Calculated properties

crystal; space group; system; measured; functional; remark; result
NiAl(110) on SiO2(0001) (quartz structure); -; -; -; r2SCAN+rVV10; -; equilibrium interfacial distance d0 3.33 Å
As8Te9; R-3m; -; -; r2SCAN+SOC; The undoped crystal's own electrons and holes change the coefficient by 10 μV/K or more up to 10¹⁹ per cm³ at 300 K, up to 10²⁰ at 600 K and up to 10²⁰ at 900 K, and the second set's often at heavier doping and lower temperature too. Those values, of which some even have their sign reversed, hang on the overlap, and on giving electrons and holes the same relaxation time. r2SCAN can close a real gap. HSE06 gives these bands no gap; intrinsic σ/τ along c at 300 K 1.0 ×10¹⁸ per Ω m s
Cd2Sn2Sb3As; C2, monoclinic; -; -; GW (G0W0@HSE06); -; calculated E_gap 0.16 eV
hexagonal-diamond germanium; P6_3/mmc, hexagonal; -; -; HSE06+SOC; -; "Seebeck coefficient at zero doping and 300 K with 1/τ(E) ∝ DOS(E) -174 uV/K; Seebeck coefficient at zero doping and 600 K with 1/τ(E) ∝ DOS(E) -215 uV/K; Seebeck coefficient at zero doping and 900 K with 1/τ(E) ∝ DOS(E) -162 uV/K"
Yb3Si5/diamond (001) interface; -; -; -; r2SCAN meta-GGA; -; interfacial energy 3.95 J m⁻²
GdPuH2I4; P-6m2; -; -; r2SCAN+rVV10; -; "average Bader charge of Gd 1.83 e; average Bader charge of Pu 1.71 e; average Bader charge of H -0.60 e; average Bader charge of I -0.58 e"
MnRhSn; P6_3/mmc, hexagonal; -; -; r2SCAN+SOC; -; "Mn orbital moment for magnetization along the c axis 0.018 Bohr magnetons; Mn orbital magnetic moment (spin quantization axis along a) 0.012 Bohr magnetons"
barium arsenate; R-3m, rhombohedral; interstitial As (As_i); -; r2SCAN with HSE06 band edges; -; classical CC-diagram barrier to nonradiative electron trapping by a defect of charge +3 0.10 eV
zircon-type ZrSiO4; -; F–F defect pair (FO–FO); -; HSE06 hybrid DFT; "F_O–F_O(0) is lower with its parts further apart; the host may rearrange around F_O–F_O(0)"; spin magnetic moment in the 0 charge state 0 Bohr magnetons
wurtzite ZnO; P63mc; H on O's site; ZnO (P63mc): defect level below the conduction band 35 meV (for H, shallow donor D1, EPR/ENDOR and Hall); r2SCAN with HSE06 band edges; further charges may be stable; E(1+/0) - E_VBM 2.49 eV
lautite (CuAsS); Pnma, orthorhombic; -; -; r2SCAN+SOC; The undoped crystal's own electrons and holes change the coefficient by 10 μV/K or more up to 10¹⁹ per cm³ at 300 K, up to 10²⁰ at 600 K and up to 10²⁰ at 900 K, and the second set's often at heavier doping and lower temperature too. Those values, of which some even have their sign reversed, hang on the overlap, and on giving electrons and holes the same relaxation time. r2SCAN can close a real gap. HSE06 gives these bands a gap of 0.57 eV; Seebeck coefficient along a at zero doping and T = 600 K 5 uV/K
cubic cesium silver indium chloride; -; geometry from r2SCAN plus rVV10 nonlocal correlation; -; G0W0@r2SCAN, plus r2SCAN's shift by spin-orbit coupling; -; calculated minimum direct energy gap 3.35 eV